Computed values

r2SCAN gives CASN (CaAlSiN3) (No. 4) (at 600 K) a lattice thermal conductivity (a) of 9.1 W/(m K), a lattice thermal conductivity (b) of 11 W/(m K) and a lattice thermal conductivity (c) of 9.8 W/(m K).
r2SCAN+U+rVV10 predicts that O3-nickel dioxide (at 600 K) has a lattice thermal conductivity within one 100 nm grain (a) of 98 W/(m K), a lattice thermal conductivity within one 100 nm grain (b) of 98 W/(m K) and a lattice thermal conductivity within one 100 nm grain (c) of 1.5 W/(m K).
r2SCAN predicts that Ca5Si2O8(SO4) (Pnma) has a nearest neighbours (S–O) of 1.48 Å, a nearest neighbours (Si–O) of 1.63 Å and a nearest neighbours (Ca–O) of 2.29 Å.
r2SCAN predicts that MoTeO6 (No. 148) has a mean on site force constant (Mo) of 549 N/m, a mean on site force constant (Te) of 653 N/m and a mean on site force constant (O) of 237 N/m.